Calculated properties

[DFT (LDA)] ScRh6P4 (space group P-6): N(E) within ~0.4 eV of EF = 0.477 states/eV per atom
[DFT-PBEsol] Au2In2Bi (space group Cmc21) (remark: without LO-TO splitting): highest optical phonon frequency at Γ = 141 cm⁻¹
[r2SCAN+SOC] Zn7S2Te5 (space group R3m): theoretical largest energy gap near the Fermi level = 0.525 eV, theoretical E_gap (HOMO-LUMO) = 0.525 eV
[rev-vdW-DF2] (101)-oriented tetragonal TaNb₂Ge₂ surface (space group No. 127), 9.4 Å thick film: work function Φ = 4.2 eV